Computed values

At the RPBE//rev-vdW-DF2 level, the dissociation of adsorbed SiHCl₃ into adsorbed SiHCl₂ and Cl on CH₂CHCH₂-precovered Ni/Si-terminated NiSi(111) (1.7 CH₂CHCH₂/nm²) (in-plane cell area 1.16 nm²) (remark: not checked against measurements) shows a reaction energy (each species adsorbed separately) of -1.27 eV.

According to optB88-vdW//rev-vdW-DF2, the reaction Pt(Cp)* + O* → Pt(cyclo[CCHCHCHCH])* + OH* on Pt(111) (remark: this method puts whole depositions too far uphill; an adsorbate's ring lies on the surface, and has nearly left its metal) has a reaction energy (each species adsorbed separately) of 0.30 eV.